DFT-r2SCAN predicts that a Zn atom (bonded to 4 O; 2.81 Å from the defect) at an O vacancy holding two H (charge +2; as one H on metal and a hydroxyl; the missing O was bonded to 1 Ga and 2 Zn; nearest metals Ga at 1.8 Å, Zn at 2.5 Å, Zn at 2.8 Å, In at 3.1 Å and Ga at 3.7 Å) in amorphous InGaZnO4 with a low mass density of 4.75 g cm⁻³ (remark: not checked against measurements; a learned potential made the glass; without the cell's charged background, about 0.2 eV higher per unit of positive charge; with the core hole its sign may differ) has an initial-state contribution to the Zn 1s binding energy shift from the average over Zn atoms in the defect-free film of 0.06 eV and an initial-state Zn 1s core-level shift (CLS) from the same atom's binding energy in the pristine structure of 0.52 eV. DFT-r2SCAN gives a Zn atom (bonded to 4 O; 3.82 Å from the defect) at interstitial H (charge -1; as H on metal; nearest metals Zn at 1.7 Å, In at 1.9 Å, Zn at 2.6 Å, Zn at 2.8 Å and Zn at 3.2 Å) in a-In-Zn-O (cation ratio In:Zn = 1:3) (remark: not checked against measurements; a learned potential made the glass; usually not the lowest form at this charge; without the cell's charged background, about 0.2 eV higher per unit of positive charge; with the core hole its sign may differ) an initial-state contribution to the Zn 1s binding energy shift from the average over Zn atoms in the defect-free film of -0.28 eV and an initial-state Zn 1s core-level shift (CLS) from the same atom's binding energy in the pristine structure of 0.01 eV. DFT-r2SCAN predicts that a Zn atom (bonded to 4 O; 3.85 Å from the defect) at interstitial H (charge -1; as H on metal; nearest metals Zn at 1.6 Å, Zn at 1.7 Å, Ga at 2.3 Å, Zn at 2.9 Å and Zn at 3.0 Å) in amorphous mixed oxide of indium, gallium and zinc in the atomic proportions 1:3:6 (remark: not checked against measurements; a learned potential made the glass; usually not the lowest form at this charge; without the cell's charged background, about 0.2 eV higher per unit of positive charge; with the core hole its sign may differ) has an initial-state contribution to the Zn 1s binding energy shift from the average over Zn atoms in the defect-free film of 0.42 eV and an initial-state Zn 1s core-level shift (CLS) from the same atom's binding energy in the pristine structure of 0.03 eV. DFT-r2SCAN predicts that a Zn atom (bonded to 4 O; to 5 O without the defect; 3.81 Å from the defect) at an O vacancy holding one H (charge +1; as H on metal; the missing O was bonded to 1 In and 3 Zn; nearest metals Zn at 1.7 Å, In at 2.2 Å, Zn at 2.4 Å, Zn at 2.5 Å and In at 3.3 Å) in a-In-Zn-O (cation ratio In:Zn = 1:1) (remark: not checked against measurements; a learned potential made the glass; without the cell's charged background, about 0.2 eV higher per unit of positive charge; with the core hole its sign may differ) has an initial-state contribution to the Zn 1s binding energy shift from the average over Zn atoms in the defect-free film of -0.05 eV and an initial-state Zn 1s core-level shift (CLS) from the same atom's binding energy in the pristine structure of 0.22 eV.